Calculated properties

Crystal & System & Method & Remark & log10(r$_{net}$ / s⁻¹) per site at 150 °C, competing reactions neglected & log10(r$_{net}$ / s⁻¹) per site at 250 °C, competing reactions neglected & log10(r$_{net}$ / s⁻¹) per site at 350 °C, competing reactions neglected \\
\hline
amorphous HfO2 with 6.7 OH per nm² & reaction O-H* + Hf(OiPr)4 → O-Hf(OiPr)3* + iPrOH (Hf(OiPr)4 = tetraisopropoxohafnium) at a full inhibitor layer of (dimethylamino)trimethylsilane (bound by SiMe3(NMe2) + H* → SiC3H9* + C2H7N; 2.5 per nm²), less one molecule per cell,, 1.19 nm² cell, gas at 10 Pa & transition-state theory on HSE06-D3(BJ)//r2SCAN+rVV10 & not checked against measurements; one patch of a glass that a learned potential made; with estimated vibrations & 4.1 & 4.0 & 3.2 \\